Computed values

Q: What does transition-state theory on r2SCAN+rVV10 give for the reaction O-H* + RuO4 → O-RuO3(OH)* at a full inhibitor layer of benzotriazole (bound by benzotriazole + OH* → C6H4N3* + H2O; 2.1 per nm²), less one molecule per cell, on amorphous SiO₂ with 4.1 OH per 100 Å² of surface (1.45 nm² cell, gas at 10 Pa) (remark: not checked against measurements; one patch of a glass that a learned potential made; the reference layer relaxed to a lower form; the slab has a lower form; with estimated vibrations)?
A: The log10 of the frequency factor for reaction of the adsorbed molecule in s⁻¹ at 250 °C is 11.2 and the log10 of the rate constant from the adsorbed state in s⁻¹ at 250 °C is 0.1.

Task: estimate the transition-state theory on r2SCAN+rVV10 result for the reaction HfCl4 → HfCl3* + Cl* at a full inhibitor layer of ethanethiol (bound by EtSH → C2H5S* + ½ H2; 6.3 per nm²) on bare ruthenium(0001) (1.57 nm² cell, gas at 10 Pa) (remark: not checked against measurements; a higher saddle may lie on the way; from a constrained structure, not a true saddle; the inhibitors move aside, over an unknown barrier; with estimated vibrations).
Answer: log10 of the frequency factor for reaction of the adsorbed molecule in s⁻¹ at 250 °C 12.0 and log10 of the rate constant from the adsorbed state in s⁻¹ at 250 °C -16.9

Q: What does transition-state theory on r2SCAN+rVV10 give for the reaction N-H* + SiH(NMe2)3 → N-Si(NMe2)3* + H2 (SiH(NMe2)3 = tris(dimethylamino)silane) on amorphous Si₃N₄ film surface with NH₂ and NH site densities of 4.3 and 4.3 nm⁻², respectively (1.16 nm² cell, gas at 10 Pa) (remark: this method missed its lab check on sticking probabilities; its edge-sharing tetrahedra may be unusually reactive; one patch of a glass that a learned potential made; the adsorbed and transition states count from slightly different forms of the surface; the slab has a lower form; with estimated vibrations)?
A: The log10 of the frequency factor for reaction of the adsorbed molecule in s⁻¹ at 250 °C is 11.5 and the log10 of the rate constant from the adsorbed state in s⁻¹ at 250 °C is -4.8.

Task: estimate the transition-state theory on r2SCAN+rVV10 result for the reaction Ru(tmm)(CO)3 → Ru(tmm)(CO)2* + CO* (Ru(tmm)(CO)3 = tricarbonyl(trimethylenemethane)ruthenium) at a full inhibitor layer of bis(dimethylamino)dimethylsilane (bound by SiMe2(NMe2)2 → SiC6H17N2* + ½ H2; 2.0 per nm²) on bare Mo(110) (1.54 nm² cell, gas at 10 Pa) (remark: not checked against measurements; from a constrained structure, not a true saddle; the inhibitors move aside, over an unknown barrier; the rate leaves out the wait in a deeper state, so may be far too fast; the top may be a constrained point on the way into the layer; with estimated vibrations).
Answer: log10 of the frequency factor for reaction of the adsorbed molecule in s⁻¹ at 250 °C 11.0 and log10 of the rate constant from the adsorbed state in s⁻¹ at 250 °C 10.7

Q: What does transition-state theory on r2SCAN+rVV10 give for the reaction O-H* + Ru(chd)(CO)3 → O-Ru(CO)3(chd·H)* (Ru(chd)(CO)3 = tricarbonyl(1,3-cyclohexadiene)ruthenium) on TiN(111) surface with a full O monolayer at bulk-continuation N sites, one in three O present as O-H (0.93 nm² cell, gas at 10 Pa) (remark: this method missed its lab check on sticking probabilities; with estimated vibrations)?
A: The log10 of the frequency factor for reaction of the adsorbed molecule in s⁻¹ at 250 °C is 14.6 and the log10 of the rate constant from the adsorbed state in s⁻¹ at 250 °C is -6.8.

Q: What does transition-state theory on r2SCAN+rVV10 give for the reaction O-[C3H9Si]* + HfCl4 → O-HfCl3* + [C3H9Si]Cl at a full inhibitor layer of (dimethylamino)trimethylsilane (bound by SiMe3(NMe2) + H* → SiC3H9* + C2H7N; 3.9 per nm²), less one molecule per cell, on amorphous Ta₂O₅ with 4.7 OH per 100 Å² of surface (1.27 nm² cell, gas at 10 Pa) (remark: not checked against measurements; one patch of a glass that a learned potential made; the slab has a lower form; with estimated vibrations)?
A: The log10 of the frequency factor for reaction of the adsorbed molecule in s⁻¹ at 250 °C is 13.1 and the log10 of the rate constant from the adsorbed state in s⁻¹ at 250 °C is -6.8.

Task: estimate the transition-state theory on r2SCAN+rVV10 result for the reaction benzotriazole → C6H4N3* + H* (by C-H scission) on bare Cu(111) (0.88 nm² cell, gas at 10 Pa) (remark: this method missed its lab check on sticking probabilities; with estimated vibrations).
Answer: log10 of the frequency factor for reaction of the adsorbed molecule in s⁻¹ at 250 °C 13.1 and log10 of the rate constant from the adsorbed state in s⁻¹ at 250 °C 3.9

Q: What does transition-state theory on r2SCAN+rVV10 give for the reaction Hacac → acac* + H* (by O-H scission; Hacac = acetylacetone (enol)) on bare cobalt(0001) (0.84 nm² cell, gas at 10 Pa) (remark: this method missed its lab check on sticking probabilities; with estimated vibrations)?
A: The log10 of the frequency factor for reaction of the adsorbed molecule in s⁻¹ at 250 °C is 13.2 and the log10 of the rate constant from the adsorbed state in s⁻¹ at 250 °C is 7.7.

Q: What does transition-state theory on r2SCAN+rVV10 give for the reaction BCl3 → BCl2* + Cl* (opening one of the surface's Si-Si bonds) on silicon (100) surface, 2×1 dimer reconstruction, with one hydrogen atom on each dimer atom (1.18 nm² cell, gas at 10 Pa) (remark: this method missed its lab check on sticking probabilities; with estimated vibrations)?
A: The log10 of the frequency factor for reaction of the adsorbed molecule in s⁻¹ at 250 °C is 11.6 and the log10 of the rate constant from the adsorbed state in s⁻¹ at 250 °C is -6.9.

Task: estimate the transition-state theory on r2SCAN+rVV10 result for the reaction Mo(MeCp)(CO)2(NO) → Mo(MeCp)(CO)(NO)* + CO (Mo(MeCp)(CO)2(NO) = dicarbonyl(methylcyclopentadienyl)(nitrosyl)molybdenum) at a full inhibitor layer of aniline (bound by aniline + OH* → C6H6N* + H2O; 4.5 per nm²) on amorphous Al₂O₃ with 7.2 OH per 100 Å² of surface (1.11 nm² cell, gas at 10 Pa) (remark: not checked against measurements; a structure isn't fully relaxed; a surface atom is drawn up, over an unknown barrier; from a constrained structure, not a true saddle; one patch of a glass that a learned potential made; the slab has a lower form; with estimated vibrations).
Answer: log10 of the frequency factor for reaction of the adsorbed molecule in s⁻¹ at 250 °C 11.3 and log10 of the rate constant from the adsorbed state in s⁻¹ at 250 °C -48.3

Q: What does transition-state theory on r2SCAN+rVV10 give for the reaction [C4H7O]* + Hf(MeCp)2Me(OMe) → Me* + [C4H7O]Hf(MeCp)2(OMe)* (Hf(MeCp)2Me(OMe) = methoxo(methyl)bis(methylcyclopentadienyl)hafnium) at a full inhibitor layer of butanal (bound by butanal → C4H7O* + ½ H2; 4.0 per nm²), less one molecule per cell, on bare tungsten(110) (1.48 nm² cell, gas at 10 Pa) (remark: not checked against measurements; from a constrained structure, not a true saddle; with estimated vibrations)?
A: The log10 of the frequency factor for reaction of the adsorbed molecule in s⁻¹ at 250 °C is 9.7 and the log10 of the rate constant from the adsorbed state in s⁻¹ at 250 °C is 0.7.

Q: What does transition-state theory on r2SCAN+rVV10 give for the reaction N-H* + Si2H6 → N-SiH3* + SiH4 on amorphous Si₂N₂O (1.7 NH₂/nm², 3.4 OH/nm², 3.4 NH/nm²) (1.18 nm² cell, gas at 10 Pa) (remark: this method missed its lab check on sticking probabilities; its edge-sharing tetrahedra may be unusually reactive; one patch of a glass that a learned potential made; the slab has a lower form; with estimated vibrations)?
A: The log10 of the frequency factor for reaction of the adsorbed molecule in s⁻¹ at 250 °C is 12.0 and the log10 of the rate constant from the adsorbed state in s⁻¹ at 250 °C is -4.3.

Task: estimate the transition-state theory on r2SCAN+rVV10 result for the reaction N-H* + Ru(PhEt)(Et-chd) → N-Ru(Et-chd)(PhEt·H)* (Ru(PhEt)(Et-chd) = (1-ethyl-1,4-cyclohexadiene)(ethylbenzene)ruthenium) on NH₂/NH₃-terminated AlN(0001), with NH₂ on 3/4 and NH₃ on 1/4 of the topmost Al atoms (1.00 nm² cell, gas at 10 Pa) (remark: this method missed its lab check on sticking probabilities; a lower path may exist; crowded by its periodic images; the polar slab has an unscreened field; with estimated vibrations).
Answer: log10 of the frequency factor for reaction of the adsorbed molecule in s⁻¹ at 250 °C 10.5 and log10 of the rate constant from the adsorbed state in s⁻¹ at 250 °C -18.9

Task: estimate the transition-state theory on r2SCAN+rVV10 result for the reaction [C2F3O2]* + HfCl4 → Cl* + [C2F3O2]HfCl3* at a full inhibitor layer of CF3COOH (bound by CF3COOH + OH* → C2O2F3* + H2O; 4.2 per nm²), less one molecule per cell, on amorphous HfO₂ with 6.7 OH per 100 Å² of surface (1.19 nm² cell, gas at 10 Pa) (remark: not checked against measurements; an unconfirmed saddle; one patch of a glass that a learned potential made; with estimated vibrations).
Answer: log10 of the frequency factor for reaction of the adsorbed molecule in s⁻¹ at 250 °C 13.1 and log10 of the rate constant from the adsorbed state in s⁻¹ at 250 °C 6.2

Task: estimate the transition-state theory on r2SCAN+rVV10 result for the reaction Mo(NtBu)2(NMe2)2 → Mo(NtBu)2(NMe2)* + NMe2* (with further changes of bonds; Mo(NtBu)2(NMe2)2 = bis(tert-butylimido)bis(dimethylamido)molybdenum) on Cu₂O(100) with 5.6 bridging OH/nm² (model of native copper oxide) (1.43 nm² cell, gas at 10 Pa) (remark: this method missed its lab check on sticking probabilities; a lower path may exist; with estimated vibrations).
Answer: log10 of the frequency factor for reaction of the adsorbed molecule in s⁻¹ at 250 °C 10.8 and log10 of the rate constant from the adsorbed state in s⁻¹ at 250 °C 1.6

Task: estimate the transition-state theory on r2SCAN+rVV10 result for the reaction Hf(NMe2)4 → C8H23HfN4* + H* (by C-H scission; Hf(NMe2)4 = tetrakis(dimethylamido)hafnium) at a full inhibitor layer of aniline (bound by aniline → aniline*; 1.8 per nm²) on bare Pt(111) (1.67 nm² cell, gas at 10 Pa) (remark: not checked against measurements; with estimated vibrations).
Answer: log10 of the frequency factor for reaction of the adsorbed molecule in s⁻¹ at 250 °C 13.1 and log10 of the rate constant from the adsorbed state in s⁻¹ at 250 °C 3.6

Task: estimate the transition-state theory on r2SCAN+rVV10 result for the reaction O-H* + Hf(MeCp)2Me(OMe) → O-Hf(MeCp)2(OMe)* + CH4 (Hf(MeCp)2Me(OMe) = methoxo(methyl)bis(methylcyclopentadienyl)hafnium) on m-ZrO₂(1̄11) hydroxylated with 4.5 bridging OH nm⁻² (1.33 nm² cell, gas at 10 Pa) (remark: this method missed its lab check on sticking probabilities; includes a rearrangement of the surface; other bonds change too; with estimated vibrations).
Answer: log10 of the frequency factor for reaction of the adsorbed molecule in s⁻¹ at 250 °C 13.5 and log10 of the rate constant from the adsorbed state in s⁻¹ at 250 °C 7.9

Task: estimate the transition-state theory on r2SCAN+rVV10 result for the reaction MoO2Br2 → MoO2Br* + Br* on model native oxide of Mo: a-MoO₃, 4.1 OH nm⁻² (1.46 nm² cell, gas at 10 Pa) (remark: this method missed its lab check on sticking probabilities; from a constrained structure, not a true saddle; one patch of a glass that a learned potential made; with estimated vibrations).
Answer: log10 of the frequency factor for reaction of the adsorbed molecule in s⁻¹ at 250 °C 12.8 and log10 of the rate constant from the adsorbed state in s⁻¹ at 250 °C 7.3

Task: estimate the transition-state theory on r2SCAN+rVV10 result for the reaction O-H* + Ru(EtCp)2 → O-Ru(EtCp)* + EtCpH (Ru(EtCp)2 = bis(ethylcyclopentadienyl)ruthenium) at a full inhibitor layer of butanethiol (bound by BuSH + OH* → C4H9S* + H2O; 5.7 per nm²), less one molecule per cell, on OH-terminated wz-CoO(0001), 5.7 bridge-bonded OH per nm², a model for cobalt's native oxide (1.40 nm² cell, gas at 10 Pa) (remark: not checked against measurements; a structure isn't fully relaxed; from a constrained structure, not a true saddle; with estimated vibrations).
Answer: log10 of the frequency factor for reaction of the adsorbed molecule in s⁻¹ at 250 °C 13.3 and log10 of the rate constant from the adsorbed state in s⁻¹ at 250 °C -46.4